First-principles data

When the reaction Ir(cyclo[CH2CH2CHCHCH2CHCHCH])(EtCp)* → Ir(EtCp)* + cyclo[CH2CH2CHCHCH2CHCHCH]* on Al/Ir-terminated IrAl(110) is calculated with harmonic transition-state theory on rev-vdW-DF2 (remark: this method missed its lab check on barriers), the log10 k_fwd (s⁻¹) at 200 °C is 3.6, the log10 k_fwd (s⁻¹) at 300 °C is 5.3, the log10 k_fwd (s⁻¹) at 400 °C is 6.5 and the log10 kb (s⁻¹ per site, unit coverages) at 300 °C is 1.4.
When *Al(CH3CH(CH2)CH3)2Cl → *Al(CH3CH(CH2)CH3)2 + *Cl on Al3Sc(111) (Al/Sc termination) is calculated with harmonic transition-state theory on optB88-vdW//rev-vdW-DF2 (remark: the same calculation in rev-vdW-DF2 missed its lab check on barriers; no saddle, as the path falls straight to the products), the log10 k_fwd (s⁻¹) at 200 °C is 10.3, the log10 k_fwd (s⁻¹) at 300 °C is 10.6, the log10 k_fwd (s⁻¹) at 400 °C is 10.9, the log10 kb (s⁻¹ per site, unit coverages) at 300 °C is 9.6 and the log₁₀ of the surface reaction probability per collision from the gas phase at 300 °C is 0.0.
When AlClI2_ad → AlClI_ad + I_ad on Al-terminated γ-TiAl (110) is calculated with harmonic transition-state theory on RPBE//rev-vdW-DF2 (remark: no saddle was found on the path), the log10 k_fwd (s⁻¹) at 200 °C is 12.6, the log10 k_fwd (s⁻¹) at 300 °C is 12.8, the log10 k_fwd (s⁻¹) at 400 °C is 12.9, the log10 kb (s⁻¹ per site, unit coverages) at 300 °C is 11.8 and the log₁₀ of the surface reaction probability per collision from the gas phase at 300 °C is 0.0.
We ran harmonic transition-state theory on RPBE//rev-vdW-DF2 on the reaction cyclo[CH(SiI)CHCHCHCH]* → (Cp)* + SiI* on Si-terminated IrSi(011) (axes b < a < c) (remark: no saddle, as the path falls straight to the products; further bonds break past the saddle) and found that its log10 k_fwd (s⁻¹) at 200 °C is 12.1, its log10 k_fwd (s⁻¹) at 300 °C is 12.4 and its log10 k_fwd (s⁻¹) at 400 °C is 12.6.
We ran harmonic transition-state theory on rev-vdW-DF2 on the reaction Me-amd* + O* → CH3NC(CH3)NCH2* + OH* on Ir(111) (Me-amd: N,N'-dimethylacetamidinate) (remark: this method missed its lab check on barriers) and found that its log10 of the forward rate constant in s⁻¹ at 200 °C, per site at unit coverages is 0.3, its log10 of the forward rate constant in s⁻¹ at 300 °C, per site at unit coverages is 2.4, its log10 of the forward rate constant in s⁻¹ at 400 °C, per site at unit coverages is 3.9 and its log10 kb (s⁻¹ per site, unit coverages) at 300 °C is 1.4.
When the reaction Ni(iPr-amd)* → Ni(CH3CH(CH2)NC(CH3)NCH(CH3)CH3)* + H* on Al/Ni-terminated NiAl(110) (iPr-amd: N,N'-diisopropylacetamidinate) is calculated with harmonic transition-state theory on optB88-vdW//rev-vdW-DF2 (remark: the same calculation in rev-vdW-DF2 missed its lab check on barriers; the barrier may be too low, as DFT didn't follow the whole path), the log10 k_fwd (s⁻¹) at 200 °C is 5.1, the log10 k_fwd (s⁻¹) at 300 °C is 6.5, the log10 k_fwd (s⁻¹) at 400 °C is 7.4 and the log10 kb (s⁻¹ per site, unit coverages) at 300 °C is 11.2.
We ran harmonic transition-state theory on r2SCAN+rVV10//rev-vdW-DF2 on the dissociation of Mo(HF)(NH)F3* into Mo(NH)F3* and HF* on Mo/N-terminated β-Mo2N(001) (remark: the same calculation in rev-vdW-DF2 missed its lab check on barriers) and found that its log10 k_fwd (s⁻¹) at 200 °C is 10.8, its log10 k_fwd (s⁻¹) at 300 °C is 11.1, its log10 k_fwd (s⁻¹) at 400 °C is 11.3 and its log10 kb (s⁻¹ per site, unit coverages) at 300 °C is 10.1.
We ran harmonic transition-state theory on rev-vdW-DF2 on the reaction Mo((CH3)3CN)2Cl2* + O* → Mo(CH3C(CH2)(CH3)N)((CH3)3CN)Cl2* + OH* on Mo(110) (remark: this method missed its lab check on barriers) and found that its log10 of the forward rate constant in s⁻¹ at 200 °C, per site at unit coverages is -0.5, its log10 of the forward rate constant in s⁻¹ at 300 °C, per site at unit coverages is 1.7, its log10 of the forward rate constant in s⁻¹ at 400 °C, per site at unit coverages is 3.2 and its log10 kb (s⁻¹ per site, unit coverages) at 300 °C is 5.3.
When the reaction CH* + O* → OH* + C* on Ru(10-15) is calculated with harmonic transition-state theory on RPBE//rev-vdW-DF2, the log10 of the forward rate constant in s⁻¹ at 200 °C, per site at unit coverages is 0.5, the log10 of the forward rate constant in s⁻¹ at 300 °C, per site at unit coverages is 2.7, the log10 of the forward rate constant in s⁻¹ at 400 °C, per site at unit coverages is 4.2 and the log10 kb (s⁻¹ per site, unit coverages) at 300 °C is 5.4.
We ran harmonic transition-state theory on RPBE//rev-vdW-DF2 on the reaction cyclo[C(CHCH2)CHCHCHCH]* + O* → cyclo[C(CHCH)CHCHCHCH]* + OH* on Rh(211) and found that its log10 of the forward rate constant in s⁻¹ at 200 °C, per site at unit coverages is -1.6, its log10 of the forward rate constant in s⁻¹ at 300 °C, per site at unit coverages is 0.9, its log10 of the forward rate constant in s⁻¹ at 400 °C, per site at unit coverages is 2.6 and its log10 kb (s⁻¹ per site, unit coverages) at 300 °C is 4.4.
When the reaction between surface-bound Ta(NH2)Br2 and one hydrogen adatom to give Ta(NH2)Br and HBr, both adsorbed, on the N-terminated (10-11) face of epsilon-phase TaN is calculated with harmonic transition-state theory on rev-vdW-DF2 (remark: this method missed its lab check on barriers; no saddle, and the path may rise further), the log10 of the forward rate constant in s⁻¹ at 200 °C, per site at unit coverages is -19.3, the log10 of the forward rate constant in s⁻¹ at 300 °C, per site at unit coverages is -13.5, the log10 of the forward rate constant in s⁻¹ at 400 °C, per site at unit coverages is -9.4 and the log10 kb (s⁻¹ per site, unit coverages) at 300 °C is 4.2.
When dissociation of adsorbed CH into C and H adatoms on the Si-terminated CoSi2(111) surface is calculated with harmonic transition-state theory on r2SCAN+rVV10//rev-vdW-DF2 (remark: the same calculation in rev-vdW-DF2 missed its lab check on barriers; the surface itself rearranges), the log10 k_fwd (s⁻¹) at 200 °C is 0.0, the log10 k_fwd (s⁻¹) at 300 °C is 2.4, the log10 k_fwd (s⁻¹) at 400 °C is 4.0 and the log10 kb (s⁻¹ per site, unit coverages) at 300 °C is 6.7.